Relaxed structures from a DFT study of interstitial C at the Lomer edge dislocation in Ge (Fd-3m)

They can include metastable forms and reference structures, such as a clean host or a free molecule. Learned potentials proposed many of the starting structures, and made any amorphous part.

The defect in the dipole's cell (CGe560), relaxed in r2SCAN:
561
Lattice="19.962 -20.1924 -2.0262 19.9653 20.1924 1.9898 0 0 16.0607" pbc="T T T"
Ge 20.057 -18.031 -0.015
Ge 22.159 -16.586 -0.02
Ge 18.175 -16.549 -0.016
Ge 20.48 -12.276 -0.024
Ge 24.494 -12.27 -0.029
Ge 16.578 -12.218 -0.017
Ge 12.651 -12.097 -0.016
Ge 14.652 -10.772 -0.018
Ge 18.549 -10.799 -0.021
Ge 22.486 -10.827 -0.033
Ge 26.558 -10.845 -0.031
Ge 8.645 -6.778 -0.011
Ge 12.635 -6.776 -0.015
Ge 16.508 -6.614 -0.019
Ge 20.379 -6.494 -0.028
Ge 24.409 -6.452 -0.038
Ge 28.542 -6.297 -0.037
Ge 32.652 -6.291 0.004
Ge 10.639 -5.477 -0.012
Ge 6.783 -5.268 -0.009
Ge 14.498 -5.269 -0.015
Ge 18.341 -5.06 -0.023
Ge 22.317 -5.034 -0.032
Ge 26.379 -4.954 -0.04
Ge 34.818 -4.95 -0.006
Ge 30.597 -4.769 -0.028
Ge 9.396 -1.311 -0.01
Ge 11.887 -1.311 -0.011
Ge 5.641 -0.82 -0.002
Ge 15.642 -0.82 -0.018
Ge 1.613 -0.744 0.003
Ge 19.668 -0.744 -0.025
Ge 23.702 -0.69 -0.039
Ge 37.503 -0.689 -0.025
Ge 33.397 -0.548 -0.021
Ge 30.559 -3.145 1.911
Ge 28.187 -1.928 1.919
Ge 25.116 2.243 1.94
Ge 19.704 -19.438 1.994
Ge 22.337 -15.153 1.988
Ge 18.357 -15.132 1.992
Ge 20.393 -13.699 1.986
Ge 24.425 -13.732 1.983
Ge 16.513 -13.588 1.991
Ge 10.639 -9.435 1.993
Ge 14.651 -9.432 1.99
Ge 18.544 -9.406 1.986
Ge 22.476 -9.379 1.971
Ge 26.547 -9.34 1.971
Ge 30.594 -9.297 2.001
Ge 8.628 -8.109 1.996
Ge 12.648 -8.108 1.992
Ge 16.573 -7.986 1.988
Ge 20.468 -7.925 1.979
Ge 24.467 -7.931 1.962
Ge 28.547 -7.815 1.972
Ge 10.64 -4.175 1.996
Ge 6.87 -3.907 1.998
Ge 14.412 -3.907 1.993
Ge 18.154 -3.642 1.984
Ge 22.128 -3.598 1.973
Ge 26.235 -3.488 1.961
Ge 34.957 -3.486 2.002
Ge 8.87 -2.599 1.997
Ge 12.412 -2.601 1.996
Ge 5.196 -2.218 2.005
Ge 16.084 -2.217 1.99
Ge 20.026 -2.151 1.982
Ge 24.04 -2.103 1.97
Ge 37.159 -2.107 1.983
Ge 32.985 -1.956 1.988
Ge 8.277 1.976 2.003
Ge 13.007 1.975 1.996
Ge 4.113 2.117 2.007
Ge 17.171 2.117 1.989
Ge 21.188 2.16 1.979
Ge 36.071 2.224 1.98
Ge 28.83 2.583 1.98
Ge 32.373 2.577 1.985
Ge 10.641 3.248 2.002
Ge 6.307 3.503 2.004
Ge 14.975 3.502 1.999
Ge 19.088 3.603 1.992
Ge 23.057 3.656 1.964
Ge 26.828 3.894 1.97
Ge 34.374 3.891 1.98
Ge 30.603 4.158 1.977
Ge 8.618 7.842 2.007
Ge 12.664 7.845 2.011
Ge 16.742 7.938 2.012
Ge 20.762 7.921 1.989
Ge 24.667 7.972 1.979
Ge 28.595 8.093 1.975
Ge 10.642 9.359 2.019
Ge 14.668 9.374 2.031
Ge 18.752 9.373 2.001
Ge 22.695 9.394 1.985
Ge 26.591 9.418 1.979
Ge 30.604 9.421 1.975
Ge 24.739 13.578 1.982
Ge 16.83 13.745 2.011
Ge 20.865 13.698 1.995
Ge 22.903 15.132 1.99
Ge 18.925 15.158 2.001
Ge 27.716 -0.516 3.907
Ge 25.543 0.86 3.939
Ge 20.062 -18.03 4.002
Ge 22.162 -16.586 3.996
Ge 18.181 -16.547 4
Ge 20.484 -12.272 3.994
Ge 24.498 -12.264 3.99
Ge 16.58 -12.217 3.999
Ge 12.652 -12.097 3.999
Ge 14.654 -10.772 3.998
Ge 18.551 -10.798 3.995
Ge 22.49 -10.821 3.987
Ge 26.564 -10.836 3.986
Ge 8.643 -6.778 4.004
Ge 12.631 -6.777 4
Ge 16.498 -6.615 3.996
Ge 20.357 -6.498 3.985
Ge 24.351 -6.47 3.961
Ge 28.44 -6.302 3.975
Ge 10.636 -5.476 4.003
Ge 6.782 -5.267 4.006
Ge 14.491 -5.268 4
Ge 18.326 -5.059 3.992
Ge 22.282 -5.034 3.981
Ge 26.288 -4.971 3.962
Ge 34.812 -4.938 4.019
Ge 30.183 -4.438 4.006
Ge 9.397 -1.312 4.005
Ge 11.887 -1.312 4.004
Ge 5.646 -0.82 4.012
Ge 15.637 -0.82 3.998
Ge 1.623 -0.743 4.016
Ge 19.659 -0.744 3.99
Ge 23.685 -0.68 3.972
Ge 37.523 -0.687 3.986
Ge 33.425 -0.537 3.987
Ge 7.87 0.559 4.01
Ge 13.413 0.559 4.003
Ge 3.773 0.699 4.015
Ge 17.509 0.698 3.995
Ge 21.541 0.751 3.985
Ge 35.644 0.828 3.989
Ge 29.342 1.276 3.984
Ge 31.841 1.287 3.996
Ge 10.643 4.786 4.011
Ge 6.438 4.966 4.011
Ge 14.848 4.966 4.007
Ge 18.912 5.039 3.999
Ge 22.892 5.058 3.984
Ge 26.746 5.254 3.981
Ge 34.468 5.259 3.983
Ge 30.607 5.463 3.982
Ge 8.593 6.321 4.012
Ge 12.691 6.321 4.015
Ge 16.821 6.461 4.01
Ge 20.855 6.494 3.996
Ge 24.735 6.601 3.986
Ge 28.609 6.762 3.982
Ge 32.602 6.765 3.982
Ge 18.751 10.826 4.009
Ge 22.695 10.789 3.993
Ge 26.591 10.759 3.987
Ge 14.652 10.901 4.047
Ge 24.668 12.208 3.99
Ge 16.748 12.282 4.02
Ge 20.767 12.271 4.001
Ge 19.111 16.595 4.008
Ge 23.09 16.551 3.998
Ge 21.216 18.04 4.001
Ge 32.541 -6.142 4.105
Ge 12.625 12.46 4.092
C 29.742 -2.894 5.177
Ge 28.077 -2.08 5.777
Ge 19.716 -19.434 6.016
Ge 22.339 -15.152 6.004
Ge 18.359 -15.13 6.009
Ge 20.395 -13.698 6.002
Ge 24.426 -13.732 5.998
Ge 16.514 -13.588 6.007
Ge 10.642 -9.434 6.008
Ge 14.654 -9.431 6.006
Ge 18.549 -9.403 6.003
Ge 22.487 -9.37 5.995
Ge 26.561 -9.329 5.993
Ge 30.61 -9.309 6.008
Ge 8.63 -8.108 6.012
Ge 12.651 -8.107 6.008
Ge 16.577 -7.984 6.004
Ge 20.474 -7.921 5.996
Ge 24.482 -7.916 5.984
Ge 28.573 -7.806 5.992
Ge 10.642 -4.176 6.011
Ge 6.879 -3.908 6.014
Ge 14.408 -3.907 6.009
Ge 18.138 -3.642 6
Ge 22.087 -3.6 5.988
Ge 26.109 -3.514 5.96
Ge 35.148 -3.513 6.027
Ge 8.875 -2.598 6.013
Ge 12.411 -2.601 6.012
Ge 5.212 -2.217 6.021
Ge 16.076 -2.217 6.005
Ge 20.004 -2.155 5.998
Ge 23.98 -2.108 5.978
Ge 37.262 -2.099 6.007
Ge 8.279 1.976 6.018
Ge 13.009 1.975 6.011
Ge 4.116 2.118 6.023
Ge 17.174 2.116 6.005
Ge 21.193 2.157 5.996
Ge 25.139 2.216 5.974
Ge 36.077 2.228 5.997
Ge 28.837 2.58 5.985
Ge 32.382 2.591 5.988
Ge 10.643 3.248 6.017
Ge 6.309 3.503 6.019
Ge 14.978 3.502 6.013
Ge 19.09 3.604 6.006
Ge 23.072 3.641 5.993
Ge 26.831 3.887 5.986
Ge 34.384 3.898 5.991
Ge 30.604 4.16 5.989
Ge 8.619 7.842 6.019
Ge 12.665 7.845 6.022
Ge 16.748 7.93 6.017
Ge 20.764 7.92 6.003
Ge 24.668 7.972 5.994
Ge 28.596 8.095 5.989
Ge 10.64 9.359 6.025
Ge 14.679 9.362 6.028
Ge 18.755 9.372 6.014
Ge 22.697 9.394 6
Ge 26.592 9.419 5.994
Ge 30.606 9.422 5.99
Ge 24.738 13.579 5.997
Ge 16.825 13.746 6.027
Ge 20.864 13.698 6.009
Ge 22.904 15.134 6.005
Ge 18.927 15.163 6.017
Ge 33.299 -1.918 6.052
Ge 31.178 -3.228 6.327
Ge 27.86 -0.653 7.884
Ge 20.065 -18.028 8.023
Ge 22.165 -16.584 8.013
Ge 18.189 -16.539 8.023
Ge 20.486 -12.272 8.01
Ge 24.5 -12.265 8.005
Ge 16.581 -12.217 8.014
Ge 12.653 -12.096 8.014
Ge 14.655 -10.771 8.013
Ge 18.552 -10.798 8.011
Ge 22.493 -10.821 8.003
Ge 26.566 -10.837 8
Ge 8.651 -6.778 8.021
Ge 12.64 -6.777 8.016
Ge 16.511 -6.614 8.014
Ge 20.385 -6.495 8.004
Ge 24.421 -6.453 7.994
Ge 28.577 -6.276 7.987
Ge 10.644 -5.476 8.019
Ge 6.791 -5.268 8.022
Ge 14.502 -5.268 8.016
Ge 18.344 -5.059 8.008
Ge 22.322 -5.031 7.996
Ge 34.886 -4.963 8.037
Ge 26.386 -4.947 7.98
Ge 9.4 -1.311 8.021
Ge 11.89 -1.312 8.02
Ge 5.65 -0.819 8.03
Ge 15.642 -0.82 8.014
Ge 1.632 -0.741 8.037
Ge 19.669 -0.745 8.007
Ge 23.708 -0.694 7.991
Ge 37.54 -0.679 8.017
Ge 7.873 0.56 8.027
Ge 13.417 0.559 8.018
Ge 3.779 0.7 8.033
Ge 17.516 0.698 8.012
Ge 21.556 0.748 8.002
Ge 25.619 0.783 7.954
Ge 35.677 0.853 8.027
Ge 29.367 1.251 7.969
Ge 31.869 1.291 7.987
Ge 10.644 4.786 8.025
Ge 6.439 4.966 8.026
Ge 14.85 4.965 8.021
Ge 18.914 5.038 8.013
Ge 22.895 5.055 8
Ge 26.749 5.252 7.992
Ge 34.469 5.259 7.999
Ge 30.607 5.464 7.994
Ge 8.594 6.32 8.025
Ge 12.693 6.32 8.026
Ge 16.823 6.459 8.022
Ge 20.858 6.492 8.011
Ge 24.737 6.599 8
Ge 28.61 6.763 7.996
Ge 32.603 6.765 7.997
Ge 18.762 10.823 8.022
Ge 22.7 10.789 8.008
Ge 26.594 10.76 8.002
Ge 14.687 10.865 8.036
Ge 24.672 12.209 8.006
Ge 16.762 12.277 8.032
Ge 20.773 12.271 8.016
Ge 12.676 12.397 8.047
Ge 23.116 16.549 8.013
Ge 19.179 16.587 8.026
Ge 21.254 18.042 8.018
Ge 32.769 -6.381 8.09
Ge 30.756 -4.872 8.139
Ge 33.483 -0.512 8.075
Ge 19.699 -19.44 10.028
Ge 22.339 -15.152 10.02
Ge 18.361 -15.126 10.029
Ge 20.397 -13.695 10.019
Ge 24.427 -13.732 10.013
Ge 16.513 -13.588 10.023
Ge 10.644 -9.435 10.024
Ge 14.656 -9.432 10.022
Ge 18.553 -9.404 10.019
Ge 22.495 -9.369 10.01
Ge 26.575 -9.329 10.004
Ge 30.616 -9.329 10.022
Ge 8.633 -8.109 10.028
Ge 12.653 -8.108 10.024
Ge 16.58 -7.985 10.021
Ge 20.48 -7.922 10.013
Ge 24.494 -7.918 10.002
Ge 28.594 -7.805 9.998
Ge 10.645 -4.175 10.027
Ge 6.876 -3.907 10.03
Ge 14.417 -3.907 10.024
Ge 18.164 -3.642 10.015
Ge 22.145 -3.6 10.005
Ge 26.264 -3.496 9.993
Ge 34.993 -3.496 10.038
Ge 8.874 -2.598 10.028
Ge 12.417 -2.6 10.027
Ge 5.203 -2.218 10.036
Ge 16.091 -2.218 10.02
Ge 20.038 -2.153 10.013
Ge 24.061 -2.111 9.999
Ge 37.18 -2.104 10.02
Ge 28.248 -1.985 9.962
Ge 33.027 -1.968 10.044
Ge 8.28 1.976 10.034
Ge 13.011 1.975 10.027
Ge 4.117 2.118 10.04
Ge 17.177 2.116 10.02
Ge 21.199 2.156 10.01
Ge 25.163 2.195 9.968
Ge 36.088 2.24 10.032
Ge 28.84 2.556 9.98
Ge 32.386 2.584 9.999
Ge 10.645 3.248 10.032
Ge 6.311 3.503 10.034
Ge 14.98 3.501 10.028
Ge 19.095 3.603 10.02
Ge 23.087 3.628 9.998
Ge 26.842 3.879 9.99
Ge 34.384 3.898 10.007
Ge 30.603 4.148 9.99
Ge 8.62 7.84 10.033
Ge 12.67 7.838 10.035
Ge 16.754 7.924 10.032
Ge 20.766 7.92 10.017
Ge 24.67 7.973 10.007
Ge 28.596 8.095 10.003
Ge 10.645 9.35 10.035
Ge 14.686 9.351 10.042
Ge 18.758 9.371 10.029
Ge 22.699 9.394 10.015
Ge 26.593 9.42 10.009
Ge 30.606 9.422 10.005
Ge 24.749 13.577 10.015
Ge 16.876 13.728 10.049
Ge 20.887 13.694 10.028
Ge 22.919 15.133 10.021
Ge 18.957 15.158 10.034
Ge 30.653 -3.224 10.058
Ge 20.055 -18.032 12.034
Ge 22.158 -16.588 12.026
Ge 18.176 -16.548 12.032
Ge 20.487 -12.27 12.026
Ge 24.501 -12.264 12.018
Ge 16.58 -12.218 12.031
Ge 12.651 -12.102 12.028
Ge 14.653 -10.775 12.028
Ge 18.552 -10.798 12.027
Ge 22.495 -10.82 12.018
Ge 26.57 -10.837 12.013
Ge 8.648 -6.778 12.035
Ge 12.639 -6.776 12.031
Ge 16.512 -6.613 12.028
Ge 20.386 -6.494 12.018
Ge 24.419 -6.452 12.009
Ge 28.555 -6.3 12.015
Ge 10.643 -5.476 12.034
Ge 6.786 -5.268 12.037
Ge 14.502 -5.268 12.031
Ge 18.347 -5.06 12.023
Ge 22.325 -5.034 12.013
Ge 26.39 -4.955 12.004
Ge 34.835 -4.96 12.042
Ge 30.616 -4.778 12.044
Ge 9.4 -1.31 12.035
Ge 11.891 -1.312 12.035
Ge 5.644 -0.82 12.044
Ge 15.646 -0.82 12.028
Ge 19.675 -0.746 12.021
Ge 23.717 -0.695 12.008
Ge 37.512 -0.688 12.026
Ge 27.83 -0.566 11.972
Ge 33.41 -0.545 12.043
Ge 7.87 0.559 12.042
Ge 13.419 0.559 12.033
Ge 3.771 0.698 12.047
Ge 17.52 0.699 12.026
Ge 21.56 0.749 12.017
Ge 25.597 0.816 11.988
Ge 35.636 0.829 12.028
Ge 29.364 1.299 12.007
Ge 31.858 1.306 12.012
Ge 10.645 4.784 12.04
Ge 6.44 4.965 12.042
Ge 14.851 4.964 12.037
Ge 18.917 5.036 12.028
Ge 22.898 5.053 12.005
Ge 26.75 5.248 11.999
Ge 34.467 5.26 12.014
Ge 30.605 5.455 11.999
Ge 8.595 6.319 12.041
Ge 12.694 6.317 12.042
Ge 16.827 6.455 12.039
Ge 20.86 6.49 12.022
Ge 24.74 6.597 12.01
Ge 28.611 6.759 12.007
Ge 32.599 6.761 12.007
Ge 18.771 10.817 12.041
Ge 22.706 10.786 12.025
Ge 26.598 10.758 12.018
Ge 24.676 12.207 12.022
Ge 20.78 12.267 12.034
Ge 19.127 16.593 12.041
Ge 23.098 16.551 12.03
Ge 21.226 18.041 12.034
Ge 32.675 -6.31 12.054
Ge 1.618 -0.744 12.051
Ge 14.717 10.82 12.074
Ge 12.717 12.321 12.105
Ge 16.774 12.264 12.055
Ge 19.693 -19.441 14.041
Ge 22.336 -15.154 14.032
Ge 18.355 -15.133 14.038
Ge 20.391 -13.701 14.03
Ge 24.424 -13.734 14.025
Ge 16.51 -13.591 14.039
Ge 10.641 -9.436 14.038
Ge 14.654 -9.433 14.035
Ge 18.551 -9.403 14.033
Ge 22.491 -9.369 14.024
Ge 26.564 -9.338 14.022
Ge 30.607 -9.324 14.038
Ge 8.63 -8.109 14.042
Ge 12.651 -8.108 14.038
Ge 16.578 -7.986 14.034
Ge 20.478 -7.922 14.027
Ge 24.491 -7.918 14.017
Ge 28.577 -7.82 14.024
Ge 10.642 -4.175 14.042
Ge 6.872 -3.906 14.045
Ge 14.415 -3.906 14.039
Ge 18.161 -3.642 14.03
Ge 22.141 -3.6 14.02
Ge 26.253 -3.494 14.01
Ge 34.961 -3.492 14.045
Ge 30.603 -3.231 14.031
Ge 8.871 -2.598 14.042
Ge 12.414 -2.601 14.042
Ge 16.089 -2.218 14.035
Ge 20.036 -2.154 14.028
Ge 24.054 -2.11 14.017
Ge 37.159 -2.109 14.031
Ge 28.221 -1.968 13.99
Ge 32.985 -1.971 14.039
Ge 8.278 1.976 14.049
Ge 13.011 1.976 14.042
Ge 17.175 2.117 14.035
Ge 21.195 2.158 14.024
Ge 25.142 2.223 13.993
Ge 36.07 2.226 14.031
Ge 28.834 2.593 14.013
Ge 32.378 2.593 14.023
Ge 10.643 3.248 14.048
Ge 6.308 3.502 14.05
Ge 14.979 3.503 14.044
Ge 19.091 3.606 14.038
Ge 23.072 3.644 14.015
Ge 26.83 3.897 14.013
Ge 34.38 3.899 14.023
Ge 30.605 4.167 14.015
Ge 8.621 7.836 14.05
Ge 20.768 7.919 14.03
Ge 24.673 7.969 14.021
Ge 28.598 8.089 14.018
Ge 18.76 9.367 14.046
Ge 22.702 9.391 14.03
Ge 26.596 9.416 14.023
Ge 30.607 9.419 14.02
Ge 24.742 13.579 14.029
Ge 20.871 13.697 14.041
Ge 22.908 15.132 14.036
Ge 18.933 15.158 14.048
Ge 5.197 -2.219 14.051
Ge 4.113 2.117 14.054
Ge 12.672 7.833 14.054
Ge 16.763 7.912 14.056
Ge 10.646 9.344 14.056
Ge 14.699 9.328 14.075
Ge 16.844 13.737 14.058
Ge 27.783 -0.536 15.977
Ge 13.416 0.559 16.048
Ge 17.514 0.699 16.041
Ge 21.55 0.751 16.032
Ge 25.569 0.837 16
Ge 35.626 0.826 16.035
Ge 29.35 1.304 16.023
Ge 31.846 1.303 16.029
Ge 18.912 5.038 16.049
Ge 22.886 5.066 16.02
Ge 26.746 5.256 16.025
Ge 34.465 5.255 16.033
Ge 30.606 5.46 16.029
Ge 20.852 6.498 16.038
Ge 24.735 6.602 16.03
Ge 28.61 6.762 16.028
Ge 32.6 6.763 16.028
Ge 22.7 10.787 16.038
Ge 26.595 10.757 16.031
Ge 24.672 12.206 16.036
Ge 20.772 12.269 16.047
Ge 23.09 16.551 16.044
Ge 21.215 18.039 16.047
Ge 7.867 0.559 16.056
Ge 3.767 0.698 16.061
Ge 10.643 4.785 16.057
Ge 6.439 4.966 16.057
Ge 14.848 4.965 16.055
Ge 8.594 6.32 16.059
Ge 12.692 6.32 16.063
Ge 16.823 6.457 16.066
Ge 18.76 10.822 16.054
Ge 14.688 10.853 16.071
Ge 16.759 12.274 16.066
Ge 12.676 12.37 16.089
Ge 19.111 16.593 16.055
